Simulation summary

Q: What does Quantum ESPRESSO (PBE, equivalent core) give for the +1.5%-strained surface with H3C–Si(NH)–Si–OCH3 dimers?
A: The oxygen 1s binding-energy shift ΔE_B is -0.16 eV and the Si(2p) core-electron binding energy shift at the left atom is 0.41 eV.

Task: estimate the Quantum ESPRESSO (PBE, equivalent core) result for the Si dimer terminated by Br on the left atom and OH on the right at a strain of +1.5%.
Answer: oxygen 1s binding-energy shift ΔE_B -0.19 eV and Si(2p) core-electron binding energy shift at the left atom 0.49 eV